Calculated properties

Ba2(NO3)(OH)3 (P-62m) was studied in r2SCAN meta-GGA, where its electron polaron coupling constant α equals 9.59, its Fröhlich electron-phonon coupling parameter for holes equals 5.91 and its mean energy of the longitudinal polar phonons equals 40 meV. Within r2SCAN+U, Bi12VO20 (I23) (remark: may be too low, without LO-TO splitting) is found to have a phonon cutoff frequency of 761 1/cm. Within r2SCAN meta-GGA, MgZn7Se8 (F-43m) is found to have a static k value of 9.1. Within r2SCAN + spin-orbit coupling, holes in CaGa2As2 (R-3m) (remark: The undoped crystal's own electrons and holes change the coefficient by 10 μV/K or more up to 10¹⁹ per cm³ at 600 K and up to 10¹⁹ at 900 K, and the second set's often at heavier doping and lower temperature too. Those values hang on the gap, and on giving electrons and holes the same relaxation time. r2SCAN usually makes a gap too narrow. HSE06 gives these bands a gap of 0.38 eV) is found to have a maximum PF/τ at 900 K with a Seebeck coefficient of at least 100 μV/K in magnitude of 10 ×10¹⁰ W/(m K² s). Within HSE06 + spin-orbit coupling, electrons in the conduction band of YSc(AsO4)2 (I-4m2) is found to have a S at carrier concentration 1e+18 cm⁻³ and T = 900 K of -605 uV/K, a S at carrier concentration 1e+19 cm⁻³ and T = 900 K of -409 uV/K, a S at carrier concentration 1e+20 cm⁻³ and T = 900 K of -232 uV/K and a S at carrier concentration 1e+21 cm⁻³ and T = 900 K of -113 uV/K. Within HSE06 + spin-orbit coupling, electrons in the conduction band of LiLa2HO3 (Immm) is found to have a S at carrier concentration 1e+18 cm⁻³ and T = 300 K of -500 uV/K, a S at carrier concentration 1e+19 cm⁻³ and T = 300 K of -304 uV/K, a S at carrier concentration 1e+20 cm⁻³ and T = 300 K of -131 uV/K and a S at carrier concentration 1e+21 cm⁻³ and T = 300 K of -24 uV/K. BaAg2S2 (P-3m1) was studied in r2SCAN + spin-orbit coupling, where its undoped Seebeck coefficient at 900 K in the density-of-states scattering model equals -752 uV/K. MgB2O4 (C2/c) was studied in r2SCAN meta-GGA, where its F_vib(50 K) equals 116 meV atom⁻¹, its F_vib(100 K) equals 116 meV atom⁻¹, its F_vib(200 K) equals 113 meV atom⁻¹, its F_vib(298 K) equals 106 meV atom⁻¹, its F_vib(600 K) equals 58 meV atom⁻¹ and its F_vib(1000 K) equals -53 meV atom⁻¹. rhombohedral Sb2Te3 (R-3m) was studied in r2SCAN+rVV10, where its Sb RMS displacement per axis at 298 K equals 0.125 Å and its Te RMS displacement per axis at 298 K equals 0.108 Å. Within r2SCAN meta-GGA, Nb3O7F (Cm) (300 K) is found to have a third-order anharmonic force in classically sampled thermal configurations as a percent of the harmonic force of 14, a 100 × τ_4ph⁻¹/τ_total⁻¹ for heat-carrying modes of 10 and a wave-like tunneling share of κL in percent of 8. Within r2SCAN meta-GGA, Ni2Zn3Ge (Fd-3m) is found to have a room-temperature resistivity of 17.0 μΩ-cm. Within HSE06 hybrid DFT, GaAl4P5 (Imm2) is found to have a high-frequency dielectric constant of 7.55, a RI of 2.75, a birefringence of 0.003, a reflectivity below the band gap of 0.217 and an αel of 33.6 Å³ per formula unit.